At the vdW-DF-cx level, LaPtSi (space group I41md) (-1.5% biaxial strain in the (001) plane, other dimensions held) shows a density of states within about 0.2 eV of the Fermi level of 0.628 states/eV per atom, an energy relative to the unstrained cell of 7.706 meV/atom and a mean in-plane stress, positive in tension of -3.878 GPa.

According to r²SCAN, Cs2Na3LiSbAs (space group Pm) has a formation energy of -0.6 eV/atom.